First-principles data

We ran DFT-HSE06 on Mn2RhB2 [Cmmm] (+1.5% shear strain between [010] and [001]) and found that its calculated E_gap is 0.00 eV. When hexagonal AsBa [#189] is calculated with PET-OMat-S (machine-learned potential), the elastic stiffness c44 is 18.30 GPa, the Poisson's ratio (Voigt–Reuss–Hill average) is 0.284, the polycrystalline P-wave velocity is 3.290 km s⁻¹, the S-wave velocity of the polycrystalline material is 1.808 km s⁻¹ and the elastic-constant Debye temperature TD is 180.0 K. We ran rVV10 on trigonal PtS3SeTi [#156] and found that its softest optical mode frequency at q = 0 (negative if unstable) is 12.96 1/cm. When tetragonal HfMnPdTi [#99] is calculated with DFT-r2SCAN, the mass per unit volume is 10.39 g/cc, the mean nearest-neighbour distance is 2.655 angstrom, the lattice constant a is 3.104 angstrom, the unit-cell edge length c is 6.431 angstrom and the mean Pd-site bond distance (CN = 14) is 2.950 angstrom. When tetragonal Cr4IrRh3 [#139] is calculated with DFT-PBEsol, the bulk modulus is 303 GPa. We ran HSE12s on tetragonal CoMn2Zn [#99] (under 10 GPa) (remark: doubtful) and found that its V/N is 14.5 Å³/atom. We ran SevenNet-0 (machine-learned potential) on rhombohedral BiCs2K2PZn [#160] and found that its Hill-averaged shear modulus GH is 5.20 GPa, its isotropic Young's modulus in the Voigt–Reuss–Hill (VRH) scheme is 13.41 GPa, its max. Γ phonon freq. (computed cell) is 388.1 1/cm, its excess enthalpy over a mechanical mixture of R-3m Cs2K2ZnP2 and R-3m Cs2K2ZnBi2 is -9.033 meV/atom, its Poisson's ratio (Voigt–Reuss–Hill average) is 0.289 and its polycrystalline P-wave velocity is 2.307 km s⁻¹. When Mg4SeTe3 [R3m] (-2.4% biaxial strain in the (0001) plane, other dimensions held) is calculated with PBEsol+D3, the calculated minimum vertical band gap is 2.106 eV.